Calculated properties

crystal & symmetry & case & functional & lowest optical phonon at the zone centre (negative if imaginary) [cm⁻¹] \\
\hline
InTe & Fm-3m & +1% biaxial strain in the (001) plane, other dimensions held & r²SCAN & 70.69 \\